DFT results

r²SCAN run on Ag1 Au4, (001) slab, around 7 Å thick, {110} surface in the parent cubic setting finished: mean density of states in a window of roughly ±0.2 eV centred on EF = 0.248 states/eV per atom
PBE run on Au1 Sn1, (10-10) slab, ca. 8 Å thick, outermost tin exchanged for silver finished: mean density of states in a window of roughly ±0.2 eV centred on EF = 0.411 states/eV per atom
r2SCAN+D3(BJ)-ATM run on Ge1 P1 Te2 Ti1 [R3m] finished: mean density of states in a window of roughly ±0.2 eV centred on EF = 0.382 states/eV per atom
PBEsol run on Mn1 Sb2 Si1 [P3m1], (11-20) surface, 8.1-Å-thick slab finished: mean density of states in a window of roughly ±0.2 eV centred on EF = 0.645 states/eV per atom, spin polarisation in the vicinity of the Fermi level = -7.93 %, maximum atom-resolved spin moment = 3.210 μ_B
RPBE+U run on Sr2CuO3 [Immm] finished: mean density of states in a window of roughly ±0.2 eV centred on EF = 0.123 states/eV per atom
PBEsol run on Ag1 In1 S1 Te1 [R3m] finished: mean density of states in a window of roughly ±0.2 eV centred on EF = 0.376 states/eV per atom, mean Fermi speed = 5.312 10⁵ m/s
PBEsol run on C5 Hf1 Nb1 Ta2 Zr1 [Imm2], (010) surface, 9.0-Å-thick slab finished: mean density of states in a window of roughly ±0.2 eV centred on EF = 0.250 states/eV per atom
PBEsol run on C1 Hf1 N2 Ti2 [Imm2] finished: mean density of states in a window of roughly ±0.2 eV centred on EF = 0.358 states/eV per atom
PBEsol run on copper finished: mean density of states in a window of roughly ±0.2 eV centred on EF = 0.290 states/eV per atom, mean Fermi speed = 11.06 10⁵ m/s
PBEsol run on nickel nitride [P6322], (11-20) surface, 6.9-Å-thick slab (remark: doubtful) finished: mean density of states in a window of roughly ±0.2 eV centred on EF = 0.826 states/eV per atom
PBE+D3(BJ) run on LaYC2I2 [Cm] finished: mean density of states in a window of roughly ±0.2 eV centred on EF = 0.297 states/eV per atom
PBE run on orthorhombic manganese phosphide [Pnma], (001) surface, 8.8-Å-thick slab finished: mean density of states in a window of roughly ±0.2 eV centred on EF = 0.620 states/eV per atom, spin polarisation in the vicinity of the Fermi level = -38.21 %, maximum atom-resolved spin moment = 2.329 μ_B
PBE+D3(BJ) run on Hf1 Se1 Te1 [P3m1] finished: mean density of states in a window of roughly ±0.2 eV centred on EF = 0.225 states/eV per atom, mean Fermi speed = 4.109 10⁵ m/s
revPBE run on diniobium carbide [P-3m1], (10-10) surface, 21.7-Å-thick slab finished: mean density of states in a window of roughly ±0.2 eV centred on EF = 0.559 states/eV per atom
PBE+D3(BJ) run on magnesium, (10-11) slab, ca. 11 Å thick, outermost magnesium exchanged for lithium finished: mean density of states in a window of roughly ±0.2 eV centred on EF = 0.455 states/eV per atom
LDA run on PtTe [R-3m], sheet, 3 layers finished: mean density of states in a window of roughly ±0.2 eV centred on EF = 0.493 states/eV per atom
PBE run on C49 zirconium disilicide finished: mean density of states in a window of roughly ±0.2 eV centred on EF = 0.220 states/eV per atom
r²SCAN run on molybdenum mononitride [P63/mmc], (10-10) surface, 5.0-Å-thick slab finished: mean density of states in a window of roughly ±0.2 eV centred on EF = 0.453 states/eV per atom
PBEsol run on tin, (100) slab, ca. 12 Å thick, outermost tin exchanged for indium (remark: doubtful: the k-mesh, or the interpolation on it, may be too coarse) finished: mean density of states in a window of roughly ±0.2 eV centred on EF = 0.541 states/eV per atom
LDA run on Mo1 Ti1 [Cmmm], (100) surface, 11.1-Å-thick slab finished: mean density of states in a window of roughly ±0.2 eV centred on EF = 1.379 states/eV per atom
PBEsol run on RuP, (100) film, about 8 Å thick, with Sb for the outermost P finished: mean density of states in a window of roughly ±0.2 eV centred on EF = 0.767 states/eV per atom
LDA run on molybdenum monocarbide, (10-10) slab, ≈10-Å-thick layer finished: mean density of states in a window of roughly ±0.2 eV centred on EF = 0.407 states/eV per atom
PBE run on Fe3Co [Cmmm] finished: mean density of states in a window of roughly ±0.2 eV centred on EF = 0.717 states/eV per atom, mean Fermi speed = 3.596 10⁵ m/s, spin polarisation in the vicinity of the Fermi level = -10.91 %, maximum atom-resolved spin moment = 2.549 μ_B
PBE run on Fe3 Ni2 [C2/m], (100) surface, 11.6-Å-thick slab finished: mean density of states in a window of roughly ±0.2 eV centred on EF = 1.048 states/eV per atom, spin polarisation in the vicinity of the Fermi level = -67.85 %, maximum atom-resolved spin moment = 2.705 μ_B
PBEsol run on As2 Li1 Sn2, (11-20) slab, ≈8-Å-thick layer finished: mean density of states in a window of roughly ±0.2 eV centred on EF = 0.311 states/eV per atom
PBE run on NbW [P21/m], (001) surface, 15.9 Å film finished: mean density of states in a window of roughly ±0.2 eV centred on EF = 0.800 states/eV per atom
PBE run on V2Al5 [P4/mbm], (100) surface, 13.4 Å film finished: mean density of states in a window of roughly ±0.2 eV centred on EF = 0.878 states/eV per atom
WC run on Nb1 O4 Ti1 [I-4m2], (100) surface, 7.8-Å-thick slab finished: mean density of states in a window of roughly ±0.2 eV centred on EF = 0.227 states/eV per atom, maximum atom-resolved spin moment = 0.001 μ_B
PBE run on Ta2NbN3 [P-62c], (10-10) surface, 4.5 Å film finished: mean density of states in a window of roughly ±0.2 eV centred on EF = 0.886 states/eV per atom
PBE run on C3 Nb2 Ta1 [P-3m1], (10-10) surface, 10.9-Å-thick slab finished: mean density of states in a window of roughly ±0.2 eV centred on EF = 0.377 states/eV per atom
PBEsol run on Ge2 Ni1 Pd1 [Pmn21], (100) surface, 3.5-Å-thick slab finished: mean density of states in a window of roughly ±0.2 eV centred on EF = 0.578 states/eV per atom
PBE+rVV10L run on iron [Fm-3m] (remark: doubtful) finished: mean density of states in a window of roughly ±0.2 eV centred on EF = 1.676 states/eV per atom, mean Fermi speed = 3.656 10⁵ m/s